First-principles data

Q: What does PW6B95-D3(BJ)//ωB97X-D3(BJ) give for gas-phase silyl group transfer between WOF4 and SiH2Cl2 producing WO(SiHCl2)F3 and HF (remark: not checked against measurements)?
A: The reaction enthalpy at 298 K is 124.4 kJ/mol.

Q: What does RPBE//rev-vdW-DF2 give for the reaction SiH3Cl* → SiH3* + Cl* on Si-terminated PtSi(011) (axes b < a < c) precovered with 6.3 Cl per nm² (slab cell with a surface area of 1.58 nm²) (remark: not checked against measurements; the layer rearranges into a higher form than its reference, and a lower one may exist; the surface itself rearranges)?
A: The reaction energy (each species adsorbed separately) is 1.31 eV.

Q: What does r2SCAN give for an O atom (bonded to 2 In and 2 Zn; 3.34 Å from the defect) at an O vacancy holding one H (charge +1; as H on metal; the missing O was bonded to 1 In and 2 Zn; nearest metals Zn at 1.8 Å, In at 2.1 Å, Zn at 2.4 Å, Zn at 3.4 Å and Zn at 3.5 Å) in a-InZnO (In:Zn = 1:1) (remark: such values missed their lab check; a learned potential made the glass; the structure isn't a minimum in HSE06)?
A: The quadrupole coupling C_Q of ¹⁷O is 2.81 MHz and the field-gradient asymmetry η is 0.72.

Task: estimate the HISS result for a nearest-neighbor F(C)–C(Si) pair in 4H-SiC (P63mc) (on h-site Si and k-site C, then h-site C and h-site Si after taking an electron, spin moment 1 μB for charge -2 and 0 μB for charge -3, metastable state at charge -3) (remark: one charge is never the lowest (negative U); this method missed its lab check).
Answer: transition level above valence band (-2/-3) 3.51 eV and transition level below conduction band (-2/-3) 0.17 eV